First-principles data

r2SCAN meta-GGA run on CoNiPdPt (space group I-4m2) finished: magnetic moment = 0.96 μB/atom
r2SCAN meta-GGA run on LaRhPdP2 (space group P4/nmm) finished: electrons per atom (filled shells, La 5d) = 2.2, band centre from the Fermi level (filled shells, La 5d) = -3.05 eV, electrons per atom (filled shells, La 4f) = 0.2, band centre from the Fermi level (filled shells, La 4f) = -2.09 eV, electrons per atom (filled shells, Rh 4d) = 8.2, band centre from the Fermi level (filled shells, Rh 4d) = -3.49 eV